First-principles data

* Y₆PtIn₂ [P6̄2m], Pb at the In position (Pb(In)), site fraction 1/6: r2SCAN a 8.672 Å, c lattice constant 3.907 Å, doped-site bond distance d_avg, averaged over the 9 nearest neighbours 3.317 Å, per-atom volume change ΔV/V_0 0.103 %
* Ga₄AlAsSb₄ [Cm]: r2SCAN a 14.17 Å, length of lattice vector b 4.286 Å, c lattice constant 10.47 Å
* Sc₅Ru₄Rh [P4/mmm], Nb at the Sc position (Nb(Sc)) (site 2 of 3), site fraction 1/20: r2SCAN a 3.195 Å, c lattice constant 15.95 Å, doped-site bond distance d_avg, averaged over the 8 nearest neighbours 2.710 Å, per-atom volume change ΔV/V_0 -0.224 %
* 1T-HfS₂, Ge at the S position (Ge(S)), with 5.56% germanium: r²SCAN+D3(BJ) a 3.626 Å, doped-site bond distance d_avg, averaged over the 3 nearest neighbours 2.807 Å
* NaHSe [Ama2], P at the Se position (P(Se)), site fraction 1/16: HSE06 a 7.526 Å, length of lattice vector b 6.481 Å, c lattice constant 6.325 Å, average distance from the dopant atom to the nearest neighboring atom 1.428 Å, per-atom volume change ΔV/V_0 0.378 %
* berndtite (SnS₂) [P3̄m1], Cr at the Sn position (Cr(Sn)), site fraction 1/9: r²SCAN+rVV10 a 3.657 Å, c lattice constant 5.761 Å, doped-site bond distance d_avg, averaged over the 6 nearest neighbours 2.436 Å, per-atom volume change ΔV/V_0 -3.639 %
* Ag₂MnSnS₄ [I4̄], Ga at the Sn position (Ga(Sn)), site fraction 1/4: r2SCAN a 5.753 Å, c lattice constant 11.15 Å, doped-site bond distance d_avg, averaged over the 4 nearest neighbours 2.288 Å, per-atom volume change ΔV/V_0 -2.192 %
* NiHgF₆ [R3̄], Cd at the Hg position (Cd(Hg)), site fraction 1/4: r2SCAN a 4.974 Å, c lattice constant 13.94 Å, doped-site bond distance d_avg, averaged over the 6 nearest neighbours 2.247 Å, per-atom volume change ΔV/V_0 -0.679 %